DFT results

Crystal  Symmetry  System  Theory  Remark  Result
Ca<sub>4</sub>PdN<sub>2</sub>  Cmcm  Ca vacancy, site 8f at 0 0.26 0.6, in the growth that favours it most  r²SCAN with HSE06 band edges  further charges may be stable  midgap formation energy 2.02 eV
Si<sub>x</sub>Tc<sub>1−x</sub>C (x = 0.633)  F-43m  random alloy  r2SCAN meta-GGA  -  mean Si–C NN distance 1.89 angstrom; mean Tc–C NN distance 2.04 angstrom
Sr<sub>2</sub>Zr<sub>7</sub>O<sub>16</sub>  R-3  Sr vacancy  HSE06 hybrid DFT  further charges may be stable  E(2−/+) - E<sub>VBM</sub> 1.38 eV; E<sub>CBM</sub> - E(2−/+) 4.29 eV
Al3.733Sb0.267C3  R-3m  random alloy  r2SCAN meta-GGA  -  volume 11.9 Å³ per atom